Calculated properties

OH-terminated amorphous Al₂O₃ (7.2 OH nm⁻²), Si atom (bonded to 4 I, and to O of the surface) of intact adsorbed SiI4, coverage 0.90 per nm²
functional: r2SCAN+rVV10
remark: one small patch, and a learned potential made the glass; the surface is metastable, as it has a lower form; at best metastable, as a reacted form is lower
smallest bond length d(Si–I): 2.53 angstrom
longest Si-I bond distance: 2.58 angstrom
silicon–oxygen bond distance to the surface: 1.84 angstrom
height relative to the topmost heavy atom of the surface before adsorption: 1.2 angstrom